{"compound": "Ni4Au3Al", "space_group": "Fmmm", "method": "PET-OMat-S (machine-learned potential)", "average volume per atom [Å3/atom]": 14}
{"compound": "Cd4Zn6TeS3Se6", "space_group": "Pm", "method": "Stillinger-Weber (force field)", "average volume per atom [Å3/atom]": 24}
{"compound": "Sc8Si", "space_group": "I4/mmm", "method": "MACE-MPA-0 (machine-learned potential)", "average volume per atom [Å3/atom]": 22}
{"compound": "MgTeO4", "space_group": "F-43m", "method": "MS1", "average volume per atom [Å3/atom]": 27}
{"compound": "Tl2ZrBr6", "space_group": "C2/m", "method": "HSE06 hybrid DFT", "average volume per atom [Å3/atom]": 36}
{"compound": "Ca6AuAg", "space_group": "I4/mmm", "method": "r2SCAN meta-GGA", "average volume per atom [Å3/atom]": 33}
{"compound": "TiSnS4", "space_group": "P21/c", "method": "DFT (PBEsol)", "average volume per atom [Å3/atom]": 19}
{"compound": "Cs2OsO4", "space_group": "I-42m", "method": "HSE06 hybrid DFT", "average volume per atom [Å3/atom]": 30}
{"compound": "Pt12SiGe3", "space_group": "P-42m", "method": "HSE06 hybrid DFT", "average volume per atom [Å3/atom]": 15}
{"compound": "HgZnTe2", "space_group": "I-42d", "method": "PET-OMat-S (machine-learned potential)", "average volume per atom [Å3/atom]": 33}
{"compound": "Ti2Cr", "space_group": "I4/mmm", "method": "r2SCAN meta-GGA", "average volume per atom [Å3/atom]": 15}
{"compound": "Pb4SnS5", "space_group": "C2/m", "method": "r2SCAN meta-GGA", "average volume per atom [Å3/atom]": 26}
{"compound": "Rb2InBr5", "space_group": "P4/mmm", "method": "PBEsol+D3", "average volume per atom [Å3/atom]": 37}
{"compound": "Sn5S6", "space_group": "C2/m", "method": "MACE-MPA-0 (machine-learned potential)", "average volume per atom [Å3/atom]": 27}
{"compound": "La2GaAl2Ge", "space_group": "P-6m2", "method": "r2SCAN meta-GGA", "average volume per atom [Å3/atom]": 24}
{"compound": "AgZn4", "space_group": "I4/m", "method": "r2SCAN meta-GGA", "average volume per atom [Å3/atom]": 15}
{"compound": "Zr2AgZn6", "space_group": "P6/mmm", "method": "DFT (PBEsol)", "average volume per atom [Å3/atom]": 16}
{"compound": "AgTeCl5F", "space_group": "I4mm", "method": "PET-MAD-S 1.6 (machine-learned potential)", "average volume per atom [Å3/atom]": 30}
{"compound": "Sc4BiTe3", "space_group": "Pmmm", "method": "r2SCAN meta-GGA", "average volume per atom [Å3/atom]": 26}
{"compound": "Sc8AsPS4", "space_group": "Amm2", "method": "DFT (PBEsol)", "average volume per atom [Å3/atom]": 18}
{"compound": "Hf2Ni4ZnIn", "space_group": "P-3m1", "method": "MACE-MPA-0 (machine-learned potential)", "average volume per atom [Å3/atom]": 15}
{"compound": "Nb2VW9", "space_group": "Immm", "method": "PET-OMAD-S (machine-learned potential)", "average volume per atom [Å3/atom]": 16}
{"compound": "Fe3In2Si3", "space_group": "P-1", "method": "DFT (PBEsol)", "average volume per atom [Å3/atom]": 14}
{"compound": "Pd4NiAl5", "space_group": "P4/mmm", "method": "r2SCAN meta-GGA", "average volume per atom [Å3/atom]": 14}
{"compound": "Ba2Ca3Ag2", "space_group": "C2/m", "method": "DFT (PBEsol)", "average volume per atom [Å3/atom]": 36}
{"compound": "Mg4Se3S", "space_group": "R3m", "method": "DFT-LDA", "average volume per atom [Å3/atom]": 31}
{"compound": "stannite-type CuZn2InS4", "method": "HSE06 hybrid DFT", "average volume per atom [Å3/atom]": 21}
{"compound": "HfTiSnSe6", "space_group": "Cm", "method": "HSE06+D3", "average volume per atom [Å3/atom]": 25}
{"compound": "CuAlSSe", "space_group": "Cc", "method": "DFT (PBEsol)", "average volume per atom [Å3/atom]": 20}
{"compound": "Li2IrBr6", "space_group": "R-3", "method": "optPBE-vdW", "average volume per atom [Å3/atom]": 26}
{"compound": "SrAg2GeS4", "space_group": "I222", "method": "PET-MAD-S 1.6 (machine-learned potential)", "average volume per atom [Å3/atom]": 23}
{"compound": "BaSb2P", "space_group": "C2/m", "method": "DFT (PBEsol)", "average volume per atom [Å3/atom]": 31}